{"compound": "Sr4Cu4Si3Ge5", "space_group": "Cm", "method": "HSE12s", "remark": "doubtful: it includes the strain energy of another functional's geometry", "mixing energy relative to SrCuSi2 and SrCuGe2 in the Cmcm structure [meV atom⁻¹]": 0.961}